DFT results

When Cu on Zn's site next to a vacancy of Zn in wurtzite ZnO (space group P63mc) (net spin 2 μB at charge -1 and 1 μB at charge -2, in a metastable form at charge -1) is calculated with DD-r2SCAN + one-dimensional multiphonon theory with HSE06 coupling (remark: the carrier changes its orbital on the way; other routes probably dominate; such values missed their lab check badly, and real capture can be far faster), the direct MPE electron capture cross section at 300 K (initial charge -1) is 1.3e-22 cm².
When Ag on the Sn site in rutile tin dioxide (space group P4_2/mnm, #136) (total magnetization (μB): 0 for q = +1, 1 for q = 0) is calculated with r2SCAN + one-dimensional multiphonon theory with HSE06 coupling (remark: from an extrapolated curve; other routes probably dominate; such values missed their lab check badly, and real capture can be far faster), the direct MPE electron capture cross section at 300 K (initial charge +1) is 1.2e-16 cm².
When Rh on the Si site in 3C-silicon carbide (total magnetization (μB): 0 for q = +1, 1 for q = 0) is calculated with HSE06 + one-dimensional multiphonon theory (remark: from an extrapolated curve; such values missed their lab check badly, and real capture can be far faster), the direct MPE electron capture cross section at 300 K (initial charge +1) is 7.2e-14 cm², the direct MPE electron capture cross section at 150 K (initial charge +1) is 1.3e-13 cm², the direct MPE electron capture cross section at 450 K (initial charge +1) is 5.4e-14 cm², the direct multiphonon electron capture coefficient at 300 K for the defect in charge state +1 is 1.5e-06 cm³/s and the Ea of the electron capture cross section around 300 K, defect initially in charge state +1 is -0.02 eV.
We ran DD-r2SCAN + one-dimensional multiphonon theory with HSE06 coupling on S on the O site in HZO (space group Pc, #7) (O position, neighbour shell 2 Hf + 1 Zr averaging 2.11 Å, spin moment 0 μB at q = +4, 1 μB at q = +3, metastable at q = +4) (remark: it has rearranged away from the named sites; one charge is never the lowest (negative U); the host also self-traps holes; the repulsion is overstated; such values missed their lab check badly, and real capture can be far faster) and found that its hole capture cross-section σp at 300 K via direct multiphonon emission, defect charge q = +3 before capture is 1.9e-19 cm².
When Mn on the Al site in aluminum nitride (total magnetization (μB): 4 for q = 0, 5 for q = -1) is calculated with DD-r2SCAN + one-dimensional multiphonon theory with HSE06 coupling (remark: from an extrapolated curve; other routes probably dominate; such values missed their lab check badly, and real capture can be far faster), the hole capture cross-section σp at 300 K via direct multiphonon emission, defect charge q = -1 before capture is 1.7e-20 cm².
We ran HSE06 + one-dimensional multiphonon theory on a pair made of C on the Si site and Ge on the Si site in quartz (silica) (space group P3_221, #154) (total magnetization (μB): 1 for q = -1, 0 for q = -2) (remark: one charge is never the lowest (negative U); the same atoms are lower as another defect; the repulsion is overstated; such values missed their lab check badly, and real capture can be far faster) and found that its direct MPE electron capture cross section at 300 K (initial charge -1) is 6.2e-19 cm², its direct MPE electron capture cross section at 150 K (initial charge -1) is 2.6e-20 cm², its direct MPE electron capture cross section at 450 K (initial charge -1) is 2.6e-18 cm², its direct multiphonon electron capture coefficient at 300 K for the defect in charge state -1 is 1e-11 cm³/s and its Ea of the electron capture cross section around 300 K, defect initially in charge state -1 is 0.10 eV.
When a pair made of Zn on the Al site and a H interstitial in alpha-alumina (space group R-3c, #167) (total magnetization (μB): 1 for q = +1, 0 for q = 0) is calculated with HSE06 + one-dimensional multiphonon theory (remark: such values missed their lab check badly, and real capture can be far faster), the hole capture cross-section σp at 300 K via direct multiphonon emission, defect charge q = 0 before capture is 1.2e-15 cm², the hole capture cross-section σp at 150 K via direct multiphonon emission, defect charge q = 0 before capture is 1.7e-15 cm², the hole capture cross-section σp at 450 K via direct multiphonon emission, defect charge q = 0 before capture is 1e-15 cm², the hole trapping coefficient at 300 K via direct multiphonon emission, trap charge state 0 prior to capture is 9.7e-09 cm³/s and the thermal activation energy of σp near 300 K, hole capture by the defect in charge state 0 is -0.01 eV.
When a H interstitial in boron nitride (space group F-43m, #216) (total magnetization (μB): 0 for q = +1, 1 for q = 0) is calculated with DD-r2SCAN + one-dimensional multiphonon theory with HSE06 coupling (remark: from an extrapolated curve; such values missed their lab check badly, and real capture can be far faster), the direct MPE electron capture cross section at 300 K (initial charge +1) is 2.9e-16 cm².
When interstitial H next to interstitial H in beta-Si3N4 (space group P63/m) (net spin 1 μB at charge -1 and 0 μB at charge -2, in a metastable form at charge -2) is calculated with r2SCAN + one-dimensional multiphonon theory with HSE06 coupling (remark: one charge is never the lowest (negative U); the pair isn't bound at some charges; from an extrapolated curve; other routes probably dominate; such values missed their lab check badly, and real capture can be far faster), the hole capture cross-section σp at 300 K via direct multiphonon emission, defect charge q = -2 before capture is 1.9e-22 cm².
When Mg on the In site in bixbyite indium oxide (In sublattice position coordinated by 6 O atoms, mean separation 2.19 Å, total spin magnetization 1 μB (charge state 0), 0 μB (charge state -1), metastable state of the -1 defect) is calculated with HSE06 + one-dimensional multiphonon theory (remark: the same atoms are lower as another defect; the host also self-traps holes; from an extrapolated curve; near or past the s-wave limit, so it only shows fast capture; such values missed their lab check badly, and real capture can be far faster), the hole capture cross-section σp at 300 K via direct multiphonon emission, defect charge q = -1 before capture is 2.3e-13 cm², the hole capture cross-section σp at 150 K via direct multiphonon emission, defect charge q = -1 before capture is 5.2e-13 cm², the hole capture cross-section σp at 450 K via direct multiphonon emission, defect charge q = -1 before capture is 1.3e-13 cm², the hole trapping coefficient at 300 K via direct multiphonon emission, trap charge state -1 prior to capture is 1.2e-06 cm³/s and the thermal activation energy of σp near 300 K, hole capture by the defect in charge state -1 is -0.03 eV.
When a pair made of Sn on the Ga site and an O monovacancy in β-gallium oxide (space group C2/m, #12) (mean bond lengths 1.84 Å to the 4 O neighbours of the Ga site and 1.91 Å to the 3 Ga neighbours of the O site, net magnetization 1 μB at charge +2 and 0 μB at charge +1, metastable configuration of charge +2) is calculated with HSE06 + one-dimensional multiphonon theory (remark: one charge is never the lowest (negative U); the pair isn't bound at some charges; the host also self-traps holes; the repulsion is overstated; such values missed their lab check badly, and real capture can be far faster), the hole capture cross-section σp at 300 K via direct multiphonon emission, defect charge q = +1 before capture is 1.8e-20 cm², the hole capture cross-section σp at 150 K via direct multiphonon emission, defect charge q = +1 before capture is 5.8e-22 cm², the hole capture cross-section σp at 450 K via direct multiphonon emission, defect charge q = +1 before capture is 8.4e-20 cm², the hole trapping coefficient at 300 K via direct multiphonon emission, trap charge state +1 prior to capture is 1.1e-13 cm³/s and the thermal activation energy of σp near 300 K, hole capture by the defect in charge state +1 is 0.11 eV.
When C on O's site in HfO2 (space group Pca21) (on the O site with 4 Hf neighbours at a mean 2.18 Å, net spin 1 μB at charge -1 and 0 μB at charge -2) is calculated with r2SCAN + one-dimensional multiphonon theory with HSE06 coupling (remark: such values missed their lab check badly, and real capture can be far faster), the direct MPE electron capture cross section at 300 K (initial charge -1) is 2.9e-23 cm².
We ran HISS + one-dimensional multiphonon theory with HSE06 coupling on a pair made of F on the N site and Ge on the Ga site in gallium nitride (total magnetization (μB): 1 for q = +2, 0 for q = +1) (remark: one charge is never the lowest (negative U); the pair isn't bound at some charges; such values missed their lab check badly, and real capture can be far faster) and found that its hole capture cross-section σp at 300 K via direct multiphonon emission, defect charge q = +1 before capture is 7.1e-19 cm².
When Si on Ga's site next to Zn on Ga's site in InGaZnO4 (space group P2/m) (with its cations ordered, net spin 1 μB at charge +1 and 0 μB at charge 0) is calculated with HISS + one-dimensional multiphonon theory with HSE06 coupling (remark: the carrier changes its orbital on the way; from an extrapolated curve; such values missed their lab check badly, and real capture can be far faster), the hole capture cross-section σp at 300 K via direct multiphonon emission, defect charge q = 0 before capture is 5.7e-15 cm².
When Ga on the Zr site in m-zirconia (μ_tot(q = +1) = 2 μB, μ_tot(q = 0) = 1 μB, q = +1 in a metastable atomic configuration) is calculated with HSE06 + one-dimensional multiphonon theory (remark: the same atoms are lower as another defect; the host also self-traps holes; from an extrapolated curve; near or past the s-wave limit, so it only shows fast capture; such values missed their lab check badly, and real capture can be far faster), the hole capture cross-section σp at 300 K via direct multiphonon emission, defect charge q = 0 before capture is 1.1e-14 cm², the hole capture cross-section σp at 150 K via direct multiphonon emission, defect charge q = 0 before capture is 9.3e-15 cm², the hole capture cross-section σp at 450 K via direct multiphonon emission, defect charge q = 0 before capture is 1.4e-14 cm², the hole trapping coefficient at 300 K via direct multiphonon emission, trap charge state 0 prior to capture is 7.3e-08 cm³/s and the thermal activation energy of σp near 300 K, hole capture by the defect in charge state 0 is 0.01 eV.
We ran DD-r2SCAN + one-dimensional multiphonon theory with HSE06 coupling on Cu on the La site in hexagonal lanthanum oxide (total magnetization (μB): 0 for q = 0, 1 for q = -1) (remark: it has rearranged away from the named sites; the host also self-traps holes; other routes probably dominate; such values missed their lab check badly, and real capture can be far faster) and found that its hole capture cross-section σp at 300 K via direct multiphonon emission, defect charge q = -1 before capture is 1.1e-15 cm².